First-principles data

Bi2O6PbSn in R-3 by DFT-LDA (remark: doubtful) => orientationally averaged effective hole mass (harmonic average) 1.108 m_e
AlAs2Ga in P3m1 by PBE+D3(BJ) => orientationally averaged effective hole mass (harmonic average) 0.170 m_e
Sr3Si2As4 in C2/c by LAK => orientationally averaged effective hole mass (harmonic average) 0.442 m_e
Ag2Se4SiZn in I-4, -1% uniaxial strain parallel to [100] by DFT (PBE) (remark: doubtful) => orientationally averaged effective hole mass (harmonic average) 0.283 m_e
AgGaSSe in Cc by mBJ => orientationally averaged effective hole mass (harmonic average) 0.581 m_e
diaspore (AlHO2) in Pnma by DFT (PBEsol) => orientationally averaged effective hole mass (harmonic average) 2.062 m_e
Cd5STe4 in R3m, +1.6% uniaxial strain parallel to [11-20] by DFT (PBEsol) (remark: doubtful: the gap is so narrow that the bands may be inverted) => orientationally averaged effective hole mass (harmonic average) 0.112 m_e
Ge3N8SiZn4 in P1, +1.2% uniaxial strain parallel to [010] by DFT (PBE) => orientationally averaged effective hole mass (harmonic average) 1.189 m_e, E_strained − E_unstrained 0.981 meV per atom, applied uniaxial stress (σ > 0 for tension) 2.216 GPa
Na3Ag2Cl5 in C2/m by AM05 (remark: doubtful) => orientationally averaged effective hole mass (harmonic average) 2.071 m_e
Ca3Mn2O8 in R-3m by DFT (r2SCAN) => orientationally averaged effective hole mass (harmonic average) 2.094 m_e, largest local magnetic moment (spin contribution) 1.678 Bohr magnetons
Hf3N8Si3 in R3 by DFT-LDA => orientationally averaged effective hole mass (harmonic average) 1.424 m_e
MoO5P in P4/n by vdW-DF-cx => orientationally averaged effective hole mass (harmonic average) 4.472 m_e, largest local magnetic moment (spin contribution) 0.779 Bohr magnetons
smithsonite (zinc carbonate), (0001) plane strained biaxially by +1.5%, remaining dimensions unchanged by DFT (PBEsol) => orientationally averaged effective hole mass (harmonic average) 1.688 m_e, E_strained − E_unstrained 4.208 meV per atom, average in-plane stress (σxx + σyy)/2 (tensile > 0) 5.202 GPa
In2GaAlS6 in R3 by PBEsol+D3(BJ) => orientationally averaged effective hole mass (harmonic average) 0.633 m_e
HfTiO4 in Pmn21, at 5 GPa by DFT (r2SCAN) => orientationally averaged effective hole mass (harmonic average) 1.954 m_e
GeN2OSi in Cc, under biaxial strain of +3% in the (010) plane by DFT-LDA => orientationally averaged effective hole mass (harmonic average) 2.789 m_e
wurtzite silicon carbide, under biaxial strain of -0.8% in the (10-10) plane by DFT (PBE) => orientationally averaged effective hole mass (harmonic average) 0.723 m_e [observed: unstrained SiC (6H, P63mc): hole mass = 1 m_e]
HfO4V in P-4m2 by LDA+U (remark: doubtful) => orientationally averaged effective hole mass (harmonic average) 2.153 m_e
GeMg2O6Ti in R3 by DFT (r2SCAN) => orientationally averaged effective hole mass (harmonic average) 1.578 m_e
B2S2Te in I41md, at 1.5 GPa by mBJ => orientationally averaged effective hole mass (harmonic average) 0.934 m_e
MgS6Zn5 in P3m1 by DFT (PBEsol) => orientationally averaged effective hole mass (harmonic average) 0.469 m_e
Al3InO6 in R3, under biaxial strain of +1.5% in the (10-10) plane by TPSS (remark: doubtful) => orientationally averaged effective hole mass (harmonic average) 1.701 m_e
Li2NbO6Ta in R-3, -1.2% uniaxial strain parallel to [0001] by DFT (PBEsol) (remark: doubtful) => orientationally averaged effective hole mass (harmonic average) 1.663 m_e
CaO5Ti2 in Pmmn, at p = 15 GPa by PBE+rVV10L => orientationally averaged effective hole mass (harmonic average) 1.883 m_e
MgO2Zn in Ima2, +2.25% uniaxial strain parallel to [010] by vdW-DF-C09 => orientationally averaged effective hole mass (harmonic average) 0.754 m_e, E_strained − E_unstrained 1.629 meV per atom, applied uniaxial stress (σ > 0 for tension) 1.954 GPa
As2NbO10Ta in Pm by DFT (PBE) (remark: doubtful) => orientationally averaged effective hole mass (harmonic average) 5.385 m_e
LaMg4NaSb4 in P2/m by DFT (PBEsol) => orientationally averaged effective hole mass (harmonic average) 0.238 m_e, arithmetic mean of the Voigt and Reuss shear moduli 24.36 GPa, Young's modulus (Voigt–Reuss–Hill average) 60.96 GPa
GaLuN3Y in Imm2 by DFT (PBE) (remark: doubtful) => orientationally averaged effective hole mass (harmonic average) 0.497 m_e
CsLuS2O8 in C2/m by PBE+D3(BJ) (remark: doubtful) => orientationally averaged effective hole mass (harmonic average) 4.004 m_e
HgMg3STe3 in Pmm2, under uniaxial strain of +1% in the [100] direction, other dimensions fixed by DFT (PBE) => orientationally averaged effective hole mass (harmonic average) 0.336 m_e
Rh2O3 in R-3c, +1% biaxial strain in the (0001) plane by r2SCAN+D3(BJ) => orientationally averaged effective hole mass (harmonic average) 2.259 m_e, E_strained − E_unstrained 2.139 meV per atom, average in-plane stress (σxx + σyy)/2 (tensile > 0) 3.335 GPa
PbS2Zn in Cm, under biaxial strain of -0.75% in the (010) plane by DFT-LDA => orientationally averaged effective hole mass (harmonic average) 0.401 m_e